Computed values

crystal, case, method, remark, result
an adlayer of vtms on Al/Cu-terminated θ-CuAl2(101), "1.41 nm² cell, vtms: vinyltrimethylsilane, SiC5H12", RPBE//rev-vdW-DF2, "not checked against measurements; a forced packing, past saturation", integral adsorption energy per adsorbate at 3.6 nm⁻² (negative if bound) 1.29 eV
CO-covered Al/Ru-terminated RuAl(110), cell cross-section 1.01 nm^2, r2SCAN+rVV10//rev-vdW-DF2, "not checked against measurements; a forced packing, past saturation; the slab's lower magnetic state isn't used", integral adsorption energy per adsorbate at 13.8 nm⁻² (negative if bound) -1.64 eV; integral adsorption energy per adsorbate at 15.8 nm⁻² (negative if bound) -1.26 eV
adlayer of NO on the Al-terminated (110) facet of ZrAl3 in the D0₂₃ structure, cell cross-section 1.47 nm^2, optB88-vdW//rev-vdW-DF2, not checked against measurements; at best metastable in rev-vdW-DF2, integral adsorption energy per adsorbate at 0.7 nm⁻² (negative if bound) -3.31 eV; integral adsorption energy per adsorbate at 2.7 nm⁻² (negative if bound) -3.16 eV
an adlayer of chd on Rh(100), "1.82 nm² cell, chd: 1,3-cyclohexadiene", r2SCAN+rVV10//rev-vdW-DF2, not checked against measurements; at best metastable in rev-vdW-DF2, integral adsorption energy per adsorbate at 1.1 nm⁻² (negative if bound) -3.11 eV